First-principles data

| crystal | symmetry | case | lab value | functional | calculated band gap Eg [eV] |
|---|---|---|---|---|---|
| AlGa5Si6P6 | Cm | - | - | r2SCAN+D4 | 1.25 |
| GaAu3Mg4 | No. 123 | (110) surface, thickness t = 4.6 Å | - | DFT (LDA) | 0.00 |
| Nb2FeO6 | No. 12 | - | Nb2FeO6 (columbite, Pbcn): band gap = 2.08 eV (Fe2+ to Nb5+ charge transfer) | hybrid DFT (HSE06) | 3.09 |
| NiCo8Fe2Mn | No. 35 | (010) surface, thickness t = 15.7 Å | - | hybrid DFT (HSE06) | 0.00 |